Computed values

SrVSbO6 (space group Cm) / r2SCAN / average nearest-neighbor distance around V (CN = 5) 1.883 angstrom / average nearest-neighbor distance around Sb (CN = 5) 1.970 angstrom